Calculated properties

CaB₂O₄ (P2₁/c, No. 14); r2SCAN; D_calc: 3.24 g/cm³; cohesive energy per atom: 6.61 eV atom⁻¹ [experiment: CaB2O4 (calciborite, Pccn): density 2.88 g/cm³ (measured specific gravity)]
KMn2AsTe (I4mm); r²SCAN+rVV10; D_calc: 4.51 g/cm³; formation energy with respect to competing phases: -7 meV atom⁻¹; cohesive energy per atom: 3.43 eV atom⁻¹
defect chalcopyrite CdGa₂S₄ (I4̄, No. 82); r²SCAN+rVV10; D_calc: 4.03 g/cm³; formation energy with respect to competing phases: -29 meV atom⁻¹ [experiment: density 4.03 g/cm³ (defect chalcopyrite)]
SrLaNiO₄ (I4mm, No. 107); r²SCAN+rVV10; D_calc: 6.49 g/cm³; formation energy with respect to competing phases: -12 meV atom⁻¹; cohesive energy per atom: 5.93 eV atom⁻¹; DOS at E_F: 0.07 per eV per atom
UOF (P4/nmm, No. 129); r2SCAN; D_calc: 9.67 g/cm³; cohesive energy per atom: 6.63 eV atom⁻¹
NaInI₄ (I4̄, No. 82); PBE; D_calc: 3.29 g/cm³; formation energy with respect to competing phases: 12 meV atom⁻¹; cohesive energy per atom: 2.22 eV atom⁻¹
LaRh₂Si₂ (I4/mmm, No. 139); PBE; D_calc: 7.51 g/cm³; formation energy with respect to competing phases: -56 meV atom⁻¹; cohesive energy per atom: 6.03 eV atom⁻¹; DOS at E_F: 0.59 per eV per atom
Mn₄NBr₅ (P3̄m1, No. 164); r²SCAN+U+rVV10; D_calc: 4.51 g/cm³; formation energy with respect to competing phases: 56 meV atom⁻¹
Li₂HfS₃ (P2₁/m, No. 11); rev-vdW-DF2; D_calc: 4.54 g/cm³; formation energy with respect to competing phases: 22 meV atom⁻¹
Li₂MgCr₂O₅ (C2, No. 5); r²SCAN+U; D_calc: 4.22 g/cm³
Nb₇O₈ (Cmmm, No. 65); r2SCAN; D_calc: 6.93 g/cm³; formation energy with respect to competing phases: 9 meV atom⁻¹; cohesive energy per atom: 6.85 eV atom⁻¹; DOS at E_F: 0.22 per eV per atom
BeSbF₅ (P2₁, No. 4); r²SCAN+rVV10; D_calc: 3.76 g/cm³; formation energy with respect to competing phases: 33 meV atom⁻¹; cohesive energy per atom: 4.50 eV atom⁻¹